{"compound": "amorphous In-Ga-Zn oxide (In:Ga:Zn = 2:1:1)", "system": "Ga atom (bonded to 4 O; to 5 O without the defect; 2.36 Å from the defect) at an O vacancy (charge +2; the missing O was bonded to 2 In, 1 Ga and 1 Zn; nearest metals Zn at 2.2 Å, Ga at 2.4 Å, In at 2.4 Å, In at 2.6 Å and Zn at 3.5 Å)", "method": "LAK on r2SCAN geometries", "remark": "such values missed their lab check; a learned potential made the glass", "⁷¹Ga quadrupolar coupling constant C_Q [MHz]": 18.9}
{"compound": "Mn substituting for Al at the Σ5 (310)[001] symmetric tilt grain boundary in θ-CuAl2", "system": "solute coverage of one atom per 0.91 nm²", "method": "RPBE", "remark": "not checked against measurements", "change in ideal work of separation per segregant atom, Rice-Wang thermodynamic model, segregant at its most favourable site on either fracture surface (negative if embrittling) [eV]": 0.18}
{"compound": "thermal ALD of CoAl on Al/Co-terminated CoAl(110) from CoCp2, then AlCl3, then H2", "system": "doses: 10 Pa for 2 s then 100 Pa for 10 s then 100 Pa for 10 s, with 5 s purges", "method": "a mean-field microkinetic model on rev-vdW-DF2 (worse than guessing on published processes)", "remark": "this model missed its lab check; the model has no sink for the precursor's carbon, so any that stays limits growth; self-limited growth, off the film's composition, with solid C favoured", "net Al gain per ALD cycle at a substrate temperature of 400 °C [atoms/nm²]": 0.28, "net Co gain per ALD cycle at a substrate temperature of 400 °C [atoms/nm²]": 0.92}
{"compound": "α-quartz SiO2", "space_group": "P3221", "system": "Pd on Si's site, net spin 1 μB at charge -1 and 0 μB at charge -2, in a metastable form at charge -2", "method": "HSE06", "remark": "a lower state was found", "ΔQ (-1/-2) [amu^½ Å]": 8.66, "largest atomic displacement between the -1 and -2 charge states [Å]": 0.97}